First-principles data

* polar orthorhombic (Pca21) ZrO2 with Lu on 3.12% of the cation sites and Nb on 3.12% of the cation sites, stress-free, one quasi-random Zr30LuNbO64 cell, uniform polarization reversal through the tetragonal structure: PBEsol (remark: not checked against measurements) barrier height for polarization switching 39.1 meV per formula unit, reaction energy of polarization switching, E_final − E_initial, without dopant rearrangement -1.1 meV per formula unit, Ps = ΔP/2 along the c axis 54.3 μC cm⁻²
* KHg2-type SrAl2, r2SCAN-relaxed structure, a < c < b: PBEsol G/A (ballistic) across (111) 0.208 ×10¹⁵ S/m²
* Janus WSSe homobilayer with atomic sequence S-W-Se-Se-W-S and stacking sequence AbA BcB from bottom to top, stacking order: bottom → top, anions: uppercase, doping: symmetric dual gate, carrier temperature: 300 K, geometry: fixed: r2SCAN+rVV10 (remark: not checked against measurements) p_1/p_tot (layers numbered from the bottom) at hole doping p_tot = 3×10¹³ cm⁻² 0.47, p_2/p_tot (layers numbered from the bottom) at hole doping p_tot = 3×10¹³ cm⁻² 0.53, p_1/p_tot (layers numbered from the bottom) at hole doping p_tot = 1×10¹³ cm⁻² 0.46, p_2/p_tot (layers numbered from the bottom) at hole doping p_tot = 1×10¹³ cm⁻² 0.54, p_1/p_tot (layers numbered from the bottom) at hole doping p_tot = 0.3×10¹³ cm⁻² 0.45, p_2/p_tot (layers numbered from the bottom) at hole doping p_tot = 0.3×10¹³ cm⁻² 0.55
* isolated neutral Si–Ta atom pair, lowest electronic state found, head-on collision, vs. center-of-mass energy: scalar-relativistic Hartree-Fock (remark: not checked against measurements; lacks spin-orbit coupling, which matters here) distance of closest approach at 1 eV 1.940 angstrom, distance of closest approach at 3 eV 1.804 angstrom, distance of closest approach at 10 eV 1.578 angstrom, distance of closest approach at 30 eV 1.326 angstrom, distance of closest approach at 100 eV 1.045 angstrom
* (10-10)-plane 180° domain wall of wz-CuI, zigzag-oriented inversion boundary, IDB* structure: PBEsol (remark: not checked against measurements; a lower form on the path isn't counted) domain-wall migration barrier per unit area 143.9 mJ/m²
* otherwise H-covered Si(001)-2×1, reaction SnH3* + H* → SnH2* + H2(g) (elimination from an adsorbed fragment; the group's H leaves with the other site's H) at the two atoms of one dimer (Ge-SnH3 and Ge-H), 2.36 nm² cell: transition-state theory on HSE06-D3(BJ)//r2SCAN+rVV10 with a ωB97M-V cluster correction (remark: not checked against measurements) log₁₀ k at 400 °C (barrier crossing, k in s⁻¹) -0.3, log₁₀ k at 600 °C (barrier crossing, k in s⁻¹) 3.0, log₁₀ k at 800 °C (barrier crossing, k in s⁻¹) 5.0, log₁₀ k at 1000 °C (barrier crossing, k in s⁻¹) 6.4
* Al3Sc (L12, Cu3Au structure type), Σ5 (210)[001] symmetric tilt GB, Ta on Al site, solute on the Al site 1.3 Å away from the interface plane, boundary area of 1.12 nm² per solute atom: r²SCAN (remark: not checked against measurements) solute segregation energy, referenced to a substitutional site in bulk Al3Sc (negative values favour segregation) 0.41 eV
* polar o-ZrO2 co-doped with cation-site Sc (3.12%) and anion-site Cl (1.56%), fully relaxed, single Zr31ScO63Cl SQS: r2SCAN+rVV10 average Born effective charge of Sc 3.85 e, average Born effective charge of Zr 5.37 e, average Born effective charge of O -2.69 e, average Born effective charge of Cl -1.15 e
* wurtzite GaN with Zn on 16.7% of the cation sites and Ti on 16.7% of the cation sites, (0001) film at -2% biaxial strain, one quasi-random Ga32Zn8Ti8N48 cell, single domain: r²SCAN (remark: not checked against measurements) elastic constant C11 336 GPa, elastic constant C12 157 GPa, elastic constant C13 119 GPa, elastic constant C33 361 GPa, elastic constant C44 75 GPa
* the reaction Al(Cp)* → Al* + (Cp)* on Al/Ni-terminated NiAl(110): rev-vdW-DF2 breaking Al-C bond distance at the TS 3.32 angstrom, TS imaginary mode frequency with a frozen slab (absolute value) 80 1/cm, net atomic Bader charges summed over the adsorbate in the transition state 0.17 e, E_ZPE(TS) − E_ZPE(IS) -0.09 eV
* isolated neutral Ca–V atom pair, energy: CM frame, scattering: classical, potential: repulsive part, state: lowest found: scalar-relativistic LDA (remark: not checked against measurements) MTCS at 100 eV 3.17 Å², MTCS at 300 eV 1.86 Å², MTCS at 1000 eV 0.960 Å², MTCS at 3000 eV 0.448 Å²
* W(110) (clean surface), Hf atom (in C6H18HfN3; bonded to 3 N, and to 2 W of the surface) of the adsorbed product of the step Hf(NMe2)4 → Hf(NMe2)3* + NMe2*, adsorbed at a surface density of 0.88 × 10¹⁴ per cm²: r2SCAN ΔSCF on r2SCAN+rVV10 geometries (remark: its lab check passed, but had no case like this; its calibration, in a metal, may not carry over; the product may have lower forms; less sure for a transition metal in a compound) binding energy Eb of the hafnium 4f7/2 level with respect to the Fermi energy after calibration to one experimental line 14.84 eV
* model SiOCH: methylated a-SiO2, 2.8 Si-CH3 nm⁻², 1.4 OH nm⁻², reaction [C7H5O2]* + Ru(EtCp)2 → EtCp* + [C7H5O2]Ru(EtCp) (Ru(EtCp)2 = bis(ethylcyclopentadienyl)ruthenium) at a full inhibitor layer of benzoic acid (bound by PhCOOH + OH* → C7H5O2* + H2O; 0.7 per nm²), surface cell area 1.45 nm²: optB88-vdW//r2SCAN+rVV10 (remark: not checked against measurements; a higher saddle may lie on the way; from a constrained structure, not a true saddle; one patch of a glass that a learned potential made; the slab may have a lower form) transition-state level, with the zero of energy at the separated reactants 2.90 eV, Ea from the adsorbed state 4.01 eV
* amorphous Zn2SiO4, reaction Si-O + H2O → Si-OH + H-O of one molecule with one Si-O bond, at one 1.62 Å bond picked for a low transition state, with the attacked Si bonded to 4 O, and the leaving O to 1 Si and 2 Zn at angles of 95° and 142° to the bond: r2SCAN on r2SCAN+rVV10 geometries (remark: barely checked against measurements; a learned potential made the glass; other bonds change too; probably about 0.2 eV too low, to judge by coupled cluster on molecules; the search is unsure in glasses with a metal; includes the molecule's move from another atom, where it may react more easily; the attacked bond doesn't fully break) ETS − E(lowest state of the molecule beside the bond) 0.66 eV
* pristine (111) facet of bixbyite-phase In2O3, etch step CH3Cl(g) → CH3 (on 1 O) + Cl (on 2 In) (CH3Cl breaking its C-Cl bond), cell area 1.78 nm²: transition-state theory on rev-vdW-DF2//r2SCAN+rVV10 (remark: not checked against measurements) log10 of the reaction rate per free site in s⁻¹ from the gas phase at 1 Torr and 250 °C -6.1, log10 of the reaction rate per free site in s⁻¹ from the gas phase at 1 Torr and 600 °C -2.6, log10(k/s⁻¹) for barrier crossing from the adsorbed state at 25 °C -12.8, log10(k/s⁻¹) for barrier crossing from the adsorbed state at 250 °C -2.0, log10(k/s⁻¹) for barrier crossing from the adsorbed state at 600 °C 3.8
* monoclinic (P21/c) ZrO2 with Te on 3.12% of the cation sites, stress-free, one quasi-random Zr31TeO64 cell: PBEsol (remark: not checked against measurements) min(apc, bpc, cpc) 5.138 angstrom, intermediate axis length of the pseudocubic unit cell 5.213 angstrom, largest of the three pseudocubic cell lengths 5.311 angstrom